Computed values

formula, symmetry, system, theory, remark, result
SrBaPBr, R3m, -, GGA-PBEsol, doubtful, one-third of the trace of the high-frequency dielectric tensor 5.855; polarization-averaged long-wavelength refractive index 2.420
ZnN6, C2, -2.4% biaxial strain in the (001) plane, r²SCAN+D3(BJ)-ATM, -, one-third of the trace of the high-frequency dielectric tensor 3.002; polarization-averaged long-wavelength refractive index 1.732
B5P2AsBi2, C2, -, r²SCAN+D3(BJ), -, one-third of the trace of the high-frequency dielectric tensor 11.91; polarization-averaged long-wavelength refractive index 3.450
Ag3NbS2TeSe, Cm, -1% biaxial strain in the (001) plane, r²SCAN+D3(BJ)-ATM, -, one-third of the trace of the high-frequency dielectric tensor 5.524; polarization-averaged long-wavelength refractive index 2.350
SrGeSe2, Cm, -, GGA-PBEsol, doubtful, one-third of the trace of the high-frequency dielectric tensor 10.75; polarization-averaged long-wavelength refractive index 3.278
Ca4RbCs3As2Sb2, I4mm, -, GGA-PBEsol, -, one-third of the trace of the high-frequency dielectric tensor 6.335; polarization-averaged long-wavelength refractive index 2.517
Ga2AlBP4, Amm2, -3% uniaxial strain along [010], HLE16, -, one-third of the trace of the high-frequency dielectric tensor 8.335; polarization-averaged long-wavelength refractive index 2.887
Cd3MgS2Se2, R3m, at 1.5 GPa, GGA-PBEsol, doubtful, one-third of the trace of the high-frequency dielectric tensor 6.368; polarization-averaged long-wavelength refractive index 2.523
BiLaLi2Se4, P2/m, -, GGA-PBEsol, -, one-third of the trace of the high-frequency dielectric tensor 9.404; polarization-averaged long-wavelength refractive index 3.067
BaLi2GeSe2S2, Fmm2, -, EV93, -, one-third of the trace of the high-frequency dielectric tensor 4.796; polarization-averaged long-wavelength refractive index 2.190
Mg2YNbO6, R3, on the lattice of Mg2ScNbO6, r²SCAN+D3(BJ), -, one-third of the trace of the high-frequency dielectric tensor 4.051; polarization-averaged long-wavelength refractive index 2.013; double refraction (n_e − n_o) -0.049
Sn3TeSeI2, Cm, -, GGA-PBEsol, doubtful, one-third of the trace of the high-frequency dielectric tensor 16.61; polarization-averaged long-wavelength refractive index 4.076